Calculated properties

DD-RSH-CAM predicts that Cs2TeCl4I2 (I4/mmm) (at 4.5 GPa) has a calculated smallest direct gap of 2.682 eV.
HSE06 gives InGa2AlO6 (indium gallium aluminum oxide) (R-3, #148) a calculated smallest direct gap of 4.634 eV.
r2SCAN-L predicts that InAl4BiSb4 (Cm) has a calculated smallest direct gap of 0.966 eV.
HSE06 gives IK2O6Y (Fm-3m, #225) (+3% biaxial strain in the (001) plane, other dimensions held) a calculated smallest direct gap of 3.958 eV, an energy relative to the unstrained cell of 22.33 meV/atom and a mean in-plane stress, positive in tension of 7.811 GPa.
vdW-DF2 predicts that MgAg2SnS4 (magnesium silver tin sulfide) (I-42m, #121) has a calculated smallest direct gap of 0.211 eV.
AM05 gives MgHgSe2 (Pmn21) a calculated smallest direct gap of 0.431 eV.
HSE06 gives AlGa3N3Sb (Cm, #8) (-1.2% biaxial strain in the (001) plane) (remark: doubtful) a calculated smallest direct gap of 0.520 eV.
QSGW gives Sr2HfS4 (strontium hafnium sulfide) (Pbam, #55) (-1% uniaxial strain along [010]) a calculated smallest direct gap of 3.009 eV.
HSE06 predicts that GeN4Sc2Zn (I-4, #82) has a calculated smallest direct gap of 4.197 eV.
r2SCAN predicts that GePbS2Sn4Te4 (Cm, #8) has a calculated smallest direct gap of 0.601 eV.
WC gives GeSi7 (P-43m, #215) (+2.4% uniaxial strain along [111], other dimensions held) a calculated smallest direct gap of 0.252 eV.
mBJ gives AgFPbTe (P4/nmm, #129) (at 3 GPa) a calculated smallest direct gap of 2.223 eV.
HSE06 gives LiBiS2 (lithium bismuth sulfide) (R-3m, #166) (+1.5% biaxial strain in the (0001) plane, other dimensions held) a calculated smallest direct gap of 2.001 eV.
GW (G0W0@r2SCAN) predicts that C3In2N6 (C2/m, #12) (+3% uniaxial strain along [100]) has a calculated smallest direct gap of 3.124 eV.
evGW@r2SCAN predicts that gamma-CdH2O2 (+1% biaxial strain in the (001) plane) has a calculated smallest direct gap of 4.663 eV.
DD-RSH-CAM gives KScO2 (potassium scandium oxide) (P63/mmc, #194) (on the lattice of RbScO2) a calculated smallest direct gap of 6.741 eV.